crystal & space group & system & functional & remark & result \\
\hline
pseudomorphic Mo on Pd(111) & - & 2 monolayers & r²SCAN+rVV10 & the slab's magnetism may be an artefact & work function Φ 5.08 eV; nearest-neighbor distance from the first layer to substrate Pd 2.71 Å; mean Bader charge per first-layer atom 0.32 e; layer-resolved Hirshfeld spin moment per atom of the top layer, absolute value 0.00 μB; surface-layer d-band centre with respect to the Fermi level 0.00 eV \\
RuAl & Pm-3m & freestanding 1.04-nm-thick (100)-oriented thin film, ordered array of 5.6 oxygen adatoms per nm² on the upper face of 7 atomic layers ending in aluminum on both sides & PBEsol on rescaled r²SCAN geometries & this method missed its lab check on elements' work functions & (Φ_top + Φ_bottom)/2 3.89 eV \\
NH-covered Si-terminated tetragonal MoSi2(112) & - & slab area 1.24 × 10⁻¹⁴ cm² per cell & rev-vdW-DF2 & the surface itself rearranges; at best metastable in rev-vdW-DF2; a forced packing, past saturation & WF at 17.7 per nm² 4.03 eV; mean atoms-in-molecules (Bader) net charge per adsorbate at 17.7 per square nanometre -1.44 e; WF at 19.4 per nm² 3.33 eV; mean atoms-in-molecules (Bader) net charge per adsorbate at 19.4 per square nanometre -1.45 e \\
initially bare Mo(100), after adsorbing 10.1 S per nm² & - & 0.79 nm² cell & rev-vdW-DF2//r²SCAN+rVV10 & r2SCAN+rVV10 missed its lab check on level shifts; r2SCAN+rVV10's magnetism here may be an artefact & work function Φ 4.83 eV; Φ(modified) − Φ(unmodified) 0.47 eV \\
PtAl & P213 & suspended 0.61 nm diameter [110]-oriented nanowire, Al7Pt7 per period, 14 atoms in total & DFT (r2SCAN) & this method missed its lab check on elements' work functions; partly reconstructed from the ideal cut & work function 4.57 eV \\
single Ti atom on freestanding 1H-NbS2 monolayer with an S divacancy formed by removing the top and bottom S atoms of one column & - & as adsorbed, periodic sheet model with 46 atoms & rev-vdW-DF2 & - & work function on the side with the atom 5.51 eV \\
N(CH3)2 adsorbed on Al-terminated θ-CuAl2(001) & - & slab area 1.46 × 10⁻¹⁴ cm² per cell & rev-vdW-DF2 & the surface itself rearranges & WF at 4.8 per nm² 2.85 eV; mean atoms-in-molecules (Bader) net charge per adsorbate at 4.8 per square nanometre -0.89 e; WF at 5.5 per nm² 3.11 eV; mean atoms-in-molecules (Bader) net charge per adsorbate at 5.5 per square nanometre -0.86 e \\
an adlayer of atomic O on Si-terminated tetragonal WSi2(112) & - & 1.24 nm² cell & rev-vdW-DF2 & the surface itself rearranges; lies above a mixture of thinner and denser layers in rev-vdW-DF2 & WF at 7.2 per nm² 5.04 eV; mean atoms-in-molecules (Bader) net charge per adsorbate at 7.2 per square nanometre -1.60 e; WF at 9.6 per nm² 5.57 eV; mean atoms-in-molecules (Bader) net charge per adsorbate at 9.6 per square nanometre -1.58 e \\
initially unpassivated aluminum (111) surface with bromine adsorbed to an areal density of 3.6 atoms/nm² & - & periodic surface cell, 0.83 nm² in area & RPBE//r²SCAN+rVV10 & r2SCAN+rVV10 missed its lab check on level shifts & work function Φ 4.82 eV; Φ(modified) − Φ(unmodified) 0.80 eV \\
Ir & Fm-3m & free-standing 1.78 nm thick (111) film, 8 atomic layers & PBEsol on rescaled r²SCAN geometries & this method missed its lab check on elements' work functions & work function 5.62 eV \\
initially bare Ru(10-10), after adsorbing 1.1 O per nm² & - & 0.92 nm² cell & RPBE//r²SCAN+rVV10 & its electronic state is in doubt; r2SCAN+rVV10 missed its lab check on level shifts; r2SCAN+rVV10's magnetism here may be an artefact & work function Φ 4.71 eV; Φ(modified) − Φ(unmodified) 0.14 eV \\
initially bare TiN(100), after replacing 8.4 N per nm² by O & - & 0.71 nm² cell & rev-vdW-DF2//r²SCAN+rVV10 & - & work function Φ 2.83 eV; Φ(modified) − Φ(unmodified) -0.35 eV \\